copper volume diffusion in crystalline fcc gold by DFT (r2SCAN) (remark: this method missed its lab check) -> relative energy of substitutional Cu, referenced to the most stable Cu state there 0.00 eV, E(Cu_Au + V_Au pair) − E(most stable Cu state there) 0.42 eV
copper diffusion along the Σ5 (210)[001] symmetric tilt grain boundary in fcc aluminum by DFT (PBEsol) (remark: the same calculation in r2SCAN missed its lab check) -> relative energy of substitutional Cu, referenced to the most stable Cu state there 0.31 eV, E(Cu_Al + V_Al pair) − E(most stable Cu state there) 0.46 eV, relative energy of the Cu interstitial or interstitialcy, referenced to the most stable Cu state there 0.00 eV
Cu migration along the hcp Ru (10-13)[1-210] symmetric tilt GB by RPBE (remark: the same calculation in r2SCAN missed its lab check) -> relative energy of substitutional Cu, referenced to the most stable Cu state there 0.00 eV, E(Cu_Ru + V_Ru pair) − E(most stable Cu state there) 1.77 eV